DFT results

r²SCAN predicts that HfCo6Ge6 (P6/mmm) has an electrons per atom (filled shells, Ge 4p) of 2.9 and a band centre from the Fermi level (filled shells, Ge 4p) of -4.43 eV. HSE06 predicts that Sr3Al2N4 (Pnna) has a computed band gap of 3.01 eV. r2SCAN+rVV10 shifted to the HSE06 gap gives Cs2CaI3Br (Immm) an onset of direct absorption at 1 per μm of 5.30 eV, a computed onset above band gap of 0.22 eV, an onset of direct absorption at 10 per μm of 5.54 eV, a direct absorption at 589 nm of 0.00 per μm and an efficiency of an ideal solar cell 0.5 μm thick by direct absorption of 0.0 %. r²SCAN gives Sr2TiPt4Ga3 (P-4m2) a states at Fermi level with spin-orbit coupling of 0.51 per eV per atom. r²SCAN predicts that TbPdGa (Pnma) has a resistivity times mean free path along worst axis of 24.8 ×10⁻¹⁶ Ω m². r²SCAN gives CaPdCuAs2 (I-4m2) a reflectance (450 nm) of 42 %, a reflectance (550 nm) of 45 %, a reflectance (633 nm) of 48 % and a reflectance (650 nm) of 48 %. r2SCAN+U predicts that NiGa2VO6 (C2/c) has an elastic constant (C11) of 275 GPa, an elastic constant (C12) of 120 GPa, an elastic constant (C13) of 118 GPa, an elastic constant (C22) of 259 GPa, an elastic constant (C23) of 133 GPa and an elastic constant (C33) of 322 GPa. r²SCAN gives AgSnGeS4 (Imma) an absorption of a small sphere in water (400 to 700 nm) of 5.2 μm²/μm³ and an absorption of a small sphere in water (700 to 1350 nm) of 2.5 μm²/μm³. r²SCAN predicts that LaMoO4Cl (C2/m) has a nearest neighbours (Mo–O) of 1.75 Å, a nearest neighbours (La–O) of 2.45 Å and a nearest neighbours (La–Cl) of 2.86 Å. r2SCAN+rVV10 predicts that C7H6N2O3S2 (C2/c) has a mean Bader basin volume (C) of 9.1 Å³, a mean Bader basin volume (H) of 4.3 Å³, a mean Bader basin volume (O) of 17.9 Å³, a mean Bader basin volume (N) of 14.8 Å³ and a mean Bader basin volume (S) of 14.5 Å³. r²SCAN predicts that Ti2AuZn (P4/mmm) has a permittivity at 633 nm (ε1) of 0.62 and a permittivity at 633 nm (ε2) of 15. r²SCAN gives NbVFe (Imma) a nearest neighbours (V–Fe) of 2.47 Å and a nearest neighbours (Nb–Fe) of 2.88 Å.